Calculated properties

Q: What does ωB97M-V/SMD//B3LYP-D4 give for the second transition state in the aqueous cleavage of the Ge-N bond of GeF3-NH2 (a cluster model of the oxidised surface of a nitride of Ge) by H2O2 (keeping its O-O bond) (3 further explicit waters, etchant at 1 mol/L, associative path; at this point: H transfer)?
A: The bond order (Wiberg) of the Ge–N linkage to the departing fragment is 0.85, the intrinsic atomic orbital (IAO) charge on the Ge center is 1.83 e and the net atomic charge of the leaving N from IAO population analysis is -0.95 e.